crystal; symmetry; theory; electrons per atom (filled shells, Ge 4p); band centre from the Fermi level (filled shells, Ge 4p) [eV]
ScPdGe; P6̄m2; r²SCAN; 3.1; -3.20